At the HISS level, an O vacancy in amorphous In-Si-Zn oxide (In:Si:Zn = 3:1:2) (Fermi level at the conduction band minimum, against ½O2) (remark: a learned potential made the glass; not checked against measurements) shows a standard deviation over sites of the formation energy (charge +2) of 0.69 eV. According to HSE06 hybrid DFT, the gallium–oxygen complex (Ga(Si)–O(C)) in 4H-SiC (most stable configuration of each charge state) (remark: not checked against measurements) has a change in formation energy at a hydrostatic volume change of -1.5% (charge -1, Fermi level at the valence band top) of 146 meV, a change in formation energy at a hydrostatic volume change of +1.5% (charge -1, Fermi level at the valence band top) of -148 meV, a change in formation energy at -2% biaxial strain in the (001) plane (charge -1, Fermi level at the valence band top) of 134 meV, a change in formation energy at +2% biaxial strain in the (001) plane (charge -1, Fermi level at the valence band top) of -476 meV, a change in formation energy at -1% strain under uniaxial stress along [100] in the most favourable orientation (charge -1, Fermi level at the valence band top) of -118 meV and a change in formation energy at +1% strain under uniaxial stress along [100] in the most favourable orientation (charge -1, Fermi level at the valence band top) of -197 meV. According to HSE06 hybrid DFT, an Al-vacancy defect near the interface of pseudomorphically strained Al0.5Ga0.5N on GaN(0001) (distance 1.6 Å into the Al0.5Ga0.5N from interface 1, Ga-face GaN(0001) against Al0.5Ga0.5N, site coordinated by 4 N) (remark: one site in one model; a broken-symmetry spin state) has a net spin moment (charge state +1) of 0.00 μB, a shortest distance across the vacancy, N-N (charge state +1) of 3.53 Å and a largest Hirshfeld spin of one atom, on N (charge state +1) of 0.76 μB. According to optB88-vdW//rev-vdW-DF2, an adlayer of CH3C on Al/Cu-terminated θ-CuAl2(101) (1.41 nm² cell) (remark: not checked against measurements; the surface itself rearranges; at best metastable in rev-vdW-DF2) has a mean formation energy per adsorbate (7.1 per nm², against CH4(g) and H2(g)) of 2.25 eV. At the RPBE//rev-vdW-DF2 level, H transfer from adsorbed SiH3CH3 to the surface, leaving adsorbed SiH2CH3, on Si-terminated C54-TiSi2(111) already bearing 3.7 N(CH3)2 per square nanometer (surface cell area 1.36 nm²) (remark: the barrier may be too high, as the path starts above the reactants' lowest state; the layer rearranges into a higher form than its reference, and a lower one may exist; the reactant is unbound in this method, so this means little) shows an activation barrier from the adsorbed reactant of 1.22 eV. At the r2SCAN+rVV10 level, a free-standing (010) film of 6 cation layers cut from antipolar orthorhombic (Pbca) HfO2 (indexed on a 10.0 × 5.2 × 5.0 Å cell, at +1.5% biaxial strain, bare) (remark: not checked against measurements; it may have no barrier to the lower form; only metastable) shows a surface energy (mean of both faces, relative to the equally strained crystal) of 2.1 J/m², an energy relative to the bulk monoclinic (P21/c) phase without strain of 600.9 meV per cation, an energy above the lowest structure found for this film of 44 meV per cation and a magnitude of the difference between its faces' vacuum levels of 0.00 eV. At the HSE06 ΔSCF level, an O atom (bonded to 3 Si at 1.76 to 1.88 Å; 2.6 Å from the defect's centre; 1.6 Å into the Si0.75Ge0.25 from the interface) at interstitial H (charge +1; 0.4 Å into the amorphous SiO2 from the interface) in a stack of SiO2 on Si0.75Ge0.25(001) strained to Si (remark: atoms' shifts narrowly missed their lab check; one small model of the interface; the alloy is an ordered stand-in; includes a wider rearrangement of the stack; includes this model's interface dipole) shows a core-level O 1s binding-energy shift (relative to the mean line inside the amorphous SiO2 without the defect) of 0.55 eV. At the RPBE on rescaled r2SCAN geometries level, the V_N–H complex in TiTaN2 (#141) (remark: not checked against measurements; the real crystal is probably full of vacancies, unlike this ideal one) shows a log10 of the vacancies per host atom needed to trap half of the H (100 °C) of -33.9, a log10 of the vacancies per host atom needed to trap half of the H (400 °C) of -18.9 and a log10 of the vacancies per host atom needed to trap half of the H (800 °C) of -12.0. At the r2SCAN meta-GGA level, a Ga atom (bonded to 4 O; 2.89 Å from the defect) at interstitial H (charge +1; as a hydroxyl; nearest metals Ga at 2.2 Å, Zn at 2.3 Å, Zn at 2.3 Å, Zn at 2.7 Å and Zn at 2.8 Å) in amorphous In-Ga-Zn-O (In:Ga:Zn = 1:3:6) (remark: not checked against measurements; a learned potential made the glass; includes a lasting rearrangement of the glass; without the cell's charged background, about 0.2 eV higher per unit of positive charge; with the core hole its sign may differ) shows an initial-state Ga 1s binding-energy shift (relative to its element's mean in the defect-free film) of 0.21 eV and an initial-state Ga 1s binding-energy shift (relative to the same atom without the defect) of 0.13 eV. At the B2GP-PLYP-D3(BJ)//ωB97X-D3(BJ) level, the gas-phase dissociative ionization e⁻ + MoCl3(NMe2) → MoCl3 + NMe2⁺ (rearranged) + 2 e⁻ (remark: not checked against measurements) shows a thermochemical threshold energy at 0 K of 8.81 eV. At the transition-state theory on rev-vdW-DF2//r2SCAN+rVV10 level, the etch step (*Ge)2GeBr2 + HCl(g) → (*Ge)GeBr2Cl + *GeH (HCl breaking the Ge-Ge back bond; once the site has reacted with 1 Br2) on Ge(100)-(2×1):Br with one Br per dimer atom (1.28 nm² surface cell) (remark: r2SCAN+rVV10 missed its lab check on barriers; includes the strain of a crowded layer; one ligand starts as a bridge to another atom; other bonds change too) shows a log10 of the rate of crossing the barrier in s⁻¹ (from the gas at 1 Torr, per free site, 25 °C) of -9.9, a log10 of the rate of crossing the barrier in s⁻¹ (from the gas at 1 Torr, per free site, 250 °C) of -4.3 and a log10 of the rate of crossing the barrier in s⁻¹ (from the gas at 1 Torr, per free site, 600 °C) of -1.2. At the G0W0@ωB97X-D3(BJ)//ωB97X-D3(BJ) level, gaseous GeMe3(acac) (name: (acetylacetonato)trimethylgermane) shows a binding energy of occupied level 1 (counted from the highest, with levels of like energy grouped) of 8.7 eV, a binding energy of occupied level 2 (counted from the highest, with levels of like energy grouped) of 9.3 eV, a binding energy of occupied level 3 (counted from the highest, with levels of like energy grouped) of 10.1 eV, a binding energy of occupied level 4 (counted from the highest, with levels of like energy grouped) of 10.7 eV, a binding energy of occupied level 5 (counted from the highest, with levels of like energy grouped) of 11.3 eV and a binding energy of occupied level 6 (counted from the highest, with levels of like energy grouped) of 12.3 eV. At the binary-encounter-Bethe (BEB) theory on G0W0 levels//ωB97X-D3(BJ) level, gaseous InCl(NMe2)2 (name: chlorobis(dimethylamido)indium) (remark: not checked against measurements) shows an electron energy at the peak of the ionization cross section of 74 eV. At the harmonic transition-state theory on rev-vdW-DF2 level, the reaction MoH2Cp2* + H* → MoH2(Cp)* + CpH* on Mo/Si-terminated tetragonal MoSi2(110) (remark: this method missed its lab check on barriers; only an estimate, as no saddle converged) shows a log10 of the forward rate constant in s⁻¹ (200 °C, per site at unit coverages) of 1.6, a log10 of the forward rate constant in s⁻¹ (300 °C, per site at unit coverages) of 3.5, a log10 of the forward rate constant in s⁻¹ (400 °C, per site at unit coverages) of 4.8 and a log10 of the backward rate constant in s⁻¹ (300 °C, per site at unit coverages) of 0.8. At the transition-state theory on PBEsol level, a single Co adatom on the Mo(110) surface whose outermost layer is one-quarter Cu (remark: not checked against measurements; functionals disagree on its spin; the added element's arrangement is assumed; the prefactor is assumed, and may be tenfold off) shows a rate per path of exchange with a surface atom (25 °C) of 0.20 s⁻¹, a rate per path of exchange with a surface atom (100 °C) of 130 s⁻¹, a rate per path of exchange with a surface atom (250 °C) of 220000 s⁻¹ and a rate per path of exchange with a surface atom (400 °C) of 1.5e+07 s⁻¹. At the r2SCAN+rVV10 level, the etch step (*O)SiF(CH3)2 + HF(g) → *OH + SiF2(CH3)2(g) (HF breaking the last Si-O back bond) on SiO2(101) surface in the α-cristobalite phase with a silanol number of 4.9 OH/nm² (single silanols) (1.63 nm² surface cell) shows a highest occupied level of the slab (before the step, relative to vacuum) of -7.69 eV, a lowest unoccupied level of the slab (before the step, relative to vacuum) of -1.24 eV and a change in the cell's outward dipole (at the transition state, from the surface before the step) of -0.24 e Å. At the LC-ωPBE-D3(BJ)/SMD//B3LYP-D4 level, HF2⁻-mediated Hf–O bond scission in the HfO2 model cluster Hf(OH)3-OHf(OH)3 in water (6 additional explicit waters, etchant concentration 1 mol/L, via initial coordination of the entering group to the metal) (remark: this method missed its lab check; the metal has fewer neighbors than in many solids, so may react far more easily than its film; the metal may hold too few waters; ωB97M-V's barriers on metals are below measured ones; forms with a further bridge, which can be much lower, were left out) shows a Gibbs energy barrier at 25 °C (largest rise from the reactants or any minimum reached first) of 57.5 kJ/mol and a log10 of the Eyring rate per bond in s⁻¹ (25 °C, 1 mol/L of etchant) of 2.7. At the r2SCAN meta-GGA level, a Zn atom (bonded to 4 O; 3.71 Å from the defect) at an O vacancy (charge 0; the missing O was bonded to 2 Ga and 1 Zn; nearest metals Ga at 1.3 Å, Ga at 1.5 Å, Zn at 2.6 Å, Zn at 3.1 Å and Zn at 3.1 Å) in amorphous ternary oxide containing gallium and zinc in a mole ratio of 1 to 5 (remark: such values missed their lab check; a learned potential made the glass) shows a quadrupole coupling C_Q of ⁶⁷Zn of 22.7 MHz and a field-gradient asymmetry η of 0.86. According to PBEsol on r2SCAN geometries, an extra Rh atom in amorphous Ta3N5 (charge +3, mean over cells) (remark: not checked against measurements; a learned potential made the glass; charge or spin leaves the guest in some cells; a lower path may be missing) has a barrier to migrate 10 Å from its lowest site of 2.47 eV. At the r2SCAN meta-GGA level, an additional H atom in a-Ta50Si20N30 (in one cell, at the highest saddle of the easiest endless path, with nearby atoms Si 1.88, Ta 1.91, Ta 2.35 Å away) (remark: a learned potential made the glass) shows a Bader charge of H of -0.53 e, a rough partial volume of H of 0.4 Å³ and a largest displacement of a host atom (one of Si) of 0.87 Å. At the HSE06 on r2SCAN geometries level, an O atom (bonded to 4 In at 2.12 to 2.30 Å) (the lower in coupling of 2 such) in amorphous In-Ga-Zn oxide (In:Ga:Zn = 10:1:1) (defect-free, quenched sample 7) (remark: such values missed their lab check; a learned potential made the glass) shows a quadrupole coupling C_Q of ¹⁷O of -2.92 MHz. According to HSE06 hybrid DFT, K on In's site in InAl3As4 (P-43m) (an ordered alloy) has a highest stable charge of 1 e and a lowest stable charge of -2 e. At the LAK on r2SCAN geometries level, an H atom (neighbours Ga at 1.57 Å (which has 3 O), Zn at 2.13 Å (3 O); nearest O at 2.52 and 2.53 Å) at an O vacancy with one H 2.7 Å away (charge -1; as H on metal; the missing O was bonded to 1 In, 1 Ga and 1 Zn; the metals nearest to the vacant site are Zn at 1.8 Å, In at 1.8 Å, In at 2.8 Å, In at 2.9 Å and Ga at 3.1 Å) in amorphous In-Ga-Zn-O (In:Ga:Zn = 4:2:3) (remark: such values missed their lab check, which had only other elements; a learned potential made the glass; metals trap two of the electrons, and in HSE06 such forms are almost never as stable as charge +1) shows a quadrupole coupling C_Q of ²H of 0.076 MHz and a field-gradient asymmetry η of 0.11. At the HSE06 on r2SCAN geometries level, an O atom (bonded to 1 In and 3 Zn; 3.27 Å from the defect) at an O vacancy with one H 3.5 Å away (charge -1; as H on metal; the missing O was bonded to 1 In and 3 Zn; the metals nearest to the vacant site are Zn at 1.5 Å, Zn at 2.0 Å, Zn at 2.1 Å, In at 2.1 Å and In at 3.5 Å) in amorphous ternary oxide containing indium and zinc in a mole ratio of 1 to 3 (remark: such values missed their lab check; a learned potential made the glass; it may ionize in a larger cell; metals trap two of the electrons, and in HSE06 such forms are almost never as stable as charge +1) shows a quadrupole coupling C_Q of ¹⁷O of 3.02 MHz. At the HSE06 hybrid DFT level, an O vacancy with added N near the interface of SiO2 on Si(001) (model 3) (5.6 Å into the amorphous SiO2 from interface 1) (remark: one site in one model; one charge is only metastable; this method missed its lab check) shows a transition level above valence band of Si (0/-1) of -0.20 eV. At the r2SCAN meta-GGA level, a Ga atom (bonded to 4 O; 2.22 Å from the defect) at interstitial H (charge -1; as a hydroxyl; nearest metals Ga at 2.2 Å, In at 2.6 Å, Ga at 2.8 Å, Ga at 2.8 Å and Ga at 3.1 Å) in amorphous ternary oxide containing indium and gallium in a mole ratio of 1 to 5 (remark: not checked against measurements; a learned potential made the glass; metals trap two of the electrons, and in HSE06 such forms are almost never as stable as charge +1; includes a lasting rearrangement of the glass; without the cell's charged background, about 0.2 eV higher per unit of positive charge; with the core hole its sign may differ) shows an initial-state Ga 1s binding-energy shift (relative to its element's mean in the defect-free film) of -0.09 eV and an initial-state Ga 1s binding-energy shift (relative to the same atom without the defect) of 0.14 eV. According to r2SCAN+rVV10, a shorted capacitor of polar (Pca21) Hf0.5Zr0.5O2 (001) between TaC(001) electrodes (8 cation planes thick, ordered alloy, rock-salt TaC strained to fit the film, abrupt single-domain model, polarization counted from cubic fluorite) (remark: not checked against measurements; the electrode is strained by up to 5.3%) has an out-of-plane polarization in the film's middle as a share of the bulk's of 74 %. At the r2SCAN meta-GGA level, a Ga atom (with a share of the trapped electrons; neighbours O at 1.87, 1.94, 1.95 and 2.03 Å; nearest metal Ga at 2.47 Å; 4.9 Å from the defect) at interstitial H (charge -1; as a hydroxyl; nearest metals Ga at 2.3 Å, Zn at 2.4 Å, Ga at 2.6 Å, Ga at 3.1 Å and Zn at 3.2 Å) in amorphous Ga-Zn oxide (Ga:Zn = 5:1) (remark: a learned potential made the glass; metals trap two of the electrons) shows a gain of s electrons in the atom's sphere (relative to the same atom without the defect) of 0.05. According to r2SCAN meta-GGA, the carbon–vacancy complex (C(i)–V(Zr)) in ZrSi2 (#63) has a relaxation volume (216-site supercell) of -1.8 Å³, a distance from the defect atom to the nearest Si atom of 1.84 Å, a distance from the C defect atom to the center of the vacant site of 1.59 Å and a Bader charge of the C defect atom of -2.61 e. At the LC-ωPBE-D3(BJ)/SMD//B3LYP-D4 level, aqueous-phase acidic hydrolysis of the silicon–nitrogen bond by H3O⁺ in silicon nitride modeled as the Si(NH2)3-NH2 cluster (plus 6 explicit H2O, etchant conc. 1 M, proceeding associatively) (remark: this method missed its lab check; ωB97M-V's Si-N barriers are far below those from measured etch rates) shows a Gibbs energy barrier at 25 °C (largest rise from the reactants or any minimum reached first, even off the path) of 43.4 kJ/mol and a log10 of the Eyring rate per bond in s⁻¹ (25 °C, 1 mol/L of etchant) of 5.2. According to PBEsol ΔSCF on HSE06 geometries, an O atom (bonded to 1 Al at 1.80 Å and 3 Hf at 2.21 to 2.33 Å; 2.6 Å from the defect's centre; 1.5 Å into the amorphous HfO2 from the interface) at interstitial H (charge -1; 0.1 Å into the amorphous HfO2 from the interface) in a stack of amorphous HfO2 on amorphous Al2O3 (remark: atoms' shifts narrowly missed their lab check; one small model of the interface; includes a wider rearrangement of the stack) has a core-level O 1s binding-energy shift (relative to the same atom without the defect) of -0.14 eV, an initial-state part of the O 1s shift (relative to the same atom without the defect) of -0.19 eV and a final-state (screening) part of the O 1s shift (relative to the same atom without the defect) of 0.05 eV. According to r2SCAN-D4//ωB97X-D3(BJ), the gas-phase dissociative ionization e⁻ + Co(NH2)(cod) → Co(NH2)⁺ + cod + 2 e⁻ (cod: 1,5-cyclooctadiene) (remark: not checked against measurements) has a thermochemical threshold energy at 0 K of 9.72 eV.